| crystal | symmetry | case | method | remark | result | experiment |
|---|---|---|---|---|---|---|
| Pd5B2 | C2/c, monoclinic | - | phonons alone in r2SCAN, at 300 K | - | mean free path of conduction electrons at room temperature with the r2SCAN meta-GGA 8.5 nm | - |
| LiScW2O8 | C2/c | - | r2SCAN+rVV10 | - | magnetic moment per atom 0.00 Bohr magnetons per atom | - |
| Ca2NiTeO6 | P21/c, monoclinic | - | r2SCAN+U | - | shear modulus 74 GPa; Young's modulus E 190 GPa | - |
| Ni3Sn-type La3Al | - | - | r2SCAN | - | formation enthalpy -0.26 eV per atom | - |
| Dy3Al4 | Immm | - | r2SCAN | 4f moments left out; the magnetic order is undecided | maximum local magnetic moment 0.18 Bohr magnetons; saturation magnetization 0.07 T; magnitude of the spin polarisation P at the Fermi energy 23 %; E(lowest non-FM order) − E(FM) 1 meV per magnetic atom | - |
| spinel zinc indate | - | gap: HSE06, wavelength: 532, thickness: 500 | r2SCAN with independent particles and HSE06's gap | - | spread of the absorption onset energy E_onset between polarisations 0.00 eV; α at λ = 532 nm 0.00 per μm; photovoltaic efficiency limit for an absorber thickness of 500 nm 1.9 %; IPA optical dielectric constant 3.86; Abbe number V_d 21.4 | - |
| RbDyO2 (10-14) | R-3m, rhombohedral | - | r2SCAN | - | surface formation energy 0.59 J/m² | - |
| VFe3Si2 | C2/m, monoclinic | double counting: fixed, bands: r2scan, kelvin: 600 | r2SCAN+DMFT at 600 K with a fixed double counting, paramagnetic, with an assumed rate for phonons | with mostly assumed scattering | electrical resistivity at 600 K from dynamical mean-field theory 237 μΩ-cm | - |
| As2Se2S | C2/m, monoclinic | - | HSE06+D3 | - | magnetic moment per atom 0.00 Bohr magnetons per atom | - |
| Dy2MgSi2 | P4/mbm | - | r2SCAN | - | formation enthalpy -0.79 eV per atom | - |
| Ga11Se16 | P-4m2 | (211) surface | r2SCAN | - | surface formation energy 0.18 J/m² | - |
| TiSn4O10 | P-421m | carriers: holes | HSE06 with spin-orbit coupling where it matters, averaged at 300 K, over all directions | - | average effective mass of holes with the HSE06 hybrid functional 2.87 mₑ | - |
| LiAsTeO6 | P-31c, trigonal | - | HSE06 | - | calculated min. direct gap 4.91 eV | - |
| alpha-magnesium orthosilicate (010) | - | - | r2SCAN | - | surface formation energy 1.20 J/m² | - |
| copper aluminum ditelluride | I-42d, tetragonal | temperature: 300 | Boltzmann equation in PBEsol | - | isotropic average of κ_ph at room temperature from the Peierls-Boltzmann equation at the PBEsol level 11.73 W/mK; smallest principal value of the PBEsol BTE lattice thermal conductivity tensor at room temperature 11.64 W/mK; κ_L,max/κ_L,min at room temperature from the PBEsol phonon BTE 1.01; average phonon linewidth-to-frequency ratio at room temperature from the Boltzmann transport equation with PBEsol 1.05 %; relative contribution of phonon coherences to the lattice thermal conductivity at room temperature (BTE, PBEsol) 0.89 % | thermal conductivity 0.032 W/(cm K) (chalcopyrite) |
| NaV2O4 | C2/c, monoclinic | - | r2SCAN+U, with HSE06's ε∞ | - | total (electronic + ionic) dielectric constant 35.1 | - |
| I-copper tungsten selenide | - | - | HSE06, with r2SCAN's spin-orbit correction | - | calculated energy gap of the photodiode's absorbing layer 1.91 eV | - |
| L12 CoPd3 | - | - | r2SCAN | - | calculated VBM–CBM gap 0.00 eV | - |
| Sc3Ni4Ge4 (015) | Immm, orthorhombic | NSP calculation | r2SCAN+rVV10 | - | surface formation energy 1.85 J/m² | - |
| CdBeS2 | I-42d | - | r2SCAN | without LO-TO splitting | highest Γ-point phonon frequency 527 cm⁻¹ | - |
| Ca3Ag2Ga9 | Immm, orthorhombic | - | r2SCAN, with independent particles | - | extinction coefficient k of the film at 193 nm 1.99; film n at 193 nm 0.89; thickness needed to block 193 nm light to OD 3 57 nm | - |
| KLi2As | Pmmn | - | HSE06 | - | calculated VBM–CBM gap 1.37 eV | - |
| Cu2CdSiSe2S2 | C2, monoclinic | - | full matrix elements in PBEsol, on HSE06's bands | - | electron mobility μ_e (full matrix elements) 610 cm2/V·s | - |
| Zn2NiSeO6 | R3 | temperature: 300, grain: 20 | Boltzmann equation in the hybrid HSE06 | - | average phonon linewidth-to-frequency ratio at room temperature from the Boltzmann transport equation with HSE06 2.49 %; κ_C/(κ_P + κ_C) at room temperature (phonon BTE, HSE06) 6.88 % | - |